AgRbTe in P-1, #2 was studied in the study of doping limits (r2SCAN+rVV10, against HSE06's band edges), where its p-type pinning energy relative to the VBM equals 0.05 eV, its n-type doping limit below the conduction band minimum equals 0.99 eV and its lower of the n-type and p-type doping limits equals 0.05 eV. Within the study of doping limits (r2SCAN+rVV10, against HSE06's band edges), Hg5In2S8 in I-4m2, #119 is found to have a p-type pinning energy relative to the VBM of 0.97 eV and an n-type doping limit below the conduction band minimum of -0.29 eV. CuKS3Zr in Cmcm, #63 was studied in the study of doping limits (r2SCAN, against HSE06's band edges), where its p-type pinning energy relative to the VBM equals -0.53 eV and its n-type doping limit below the conduction band minimum equals -0.15 eV. Within the study of doping limits (r2SCAN, against HSE06's band edges), Cs4Se2SnTe2 in Pnma, #62 is found to have a p-type pinning energy relative to the VBM of 0.18 eV, an n-type doping limit below the conduction band minimum of -0.25 eV and a larger of the doping-limit offsets EC − E_lim(n) and E_lim(p) − EV of 0.18 eV. CuN3Zr2 in R-3m, #166 was studied in the study of doping limits (r2SCAN, against HSE06's band edges), where its p-type pinning energy relative to the VBM equals 0.95 eV and its n-type doping limit below the conduction band minimum equals 0.09 eV. Ca2PbO4 (dicalcium lead tetraoxide) in Pbam, #55 was studied in the study of doping limits (r2SCAN, against HSE06's band edges), where its p-type pinning energy relative to the VBM equals 1.17 eV and its n-type doping limit below the conduction band minimum equals -0.05 eV. Within the study of doping limits (r2SCAN, against HSE06's band edges), alpha-tristrontium phosphate is found to have a p-type pinning energy relative to the VBM of 1.01 eV and an n-type doping limit below the conduction band minimum of 2.21 eV. Within the study of doping limits (r2SCAN, against HSE06's band edges), GeO6Sn2 in P42/mnm, #136 is found to have a p-type pinning energy relative to the VBM of 0.73 eV and an n-type doping limit below the conduction band minimum of -2.00 eV. Within the study of doping limits (r2SCAN, against HSE06's band edges), wurtz-stannite CdGeLi2O4 is found to have a p-type pinning energy relative to the VBM of 1.48 eV and an n-type doping limit below the conduction band minimum of 0.05 eV. AgBaCuGeS4 in I-4, #82 was studied in the study of doping limits (r2SCAN, against HSE06's band edges), where its p-type pinning energy relative to the VBM equals -0.24 eV and its n-type doping limit below the conduction band minimum equals 1.17 eV. AlCuGe2N4 in Pc, #7 was studied in the study of doping limits (r2SCAN, against HSE06's band edges), where its p-type pinning energy relative to the VBM equals 0.75 eV, its n-type doping limit below the conduction band minimum equals 0.85 eV and its lower of the n-type and p-type doping limits equals 0.75 eV. monoclinic double perovskite CaMoO6Sr2 was studied in the study of doping limits (r2SCAN, against HSE06's band edges), where its p-type pinning energy relative to the VBM equals 1.98 eV and its n-type doping limit below the conduction band minimum equals -0.55 eV. NiO2Sr in Pnma, #62 was studied in the study of doping limits (r2SCAN, against HSE06's band edges), where its p-type pinning energy relative to the VBM equals -0.60 eV and its n-type doping limit below the conduction band minimum equals 1.09 eV. Mg7Cu8CdP8 in Pm was studied in the study of doping limits (r2SCAN, against HSE06's band edges), where its p-type pinning energy relative to the VBM equals -0.61 eV. Hf2Se3Te in P-3m1, #164 was studied in the study of doping limits (r2SCAN+rVV10, against HSE06's band edges), where its p-type pinning energy relative to the VBM equals -0.07 eV and its n-type doping limit below the conduction band minimum equals -1.26 eV. Within the study of doping limits (r2SCAN+rVV10, against HSE06's band edges), KLa2SbTe2 in P-3m1, #164 is found to have a p-type pinning energy relative to the VBM of 0.37 eV and an n-type doping limit below the conduction band minimum of -0.55 eV.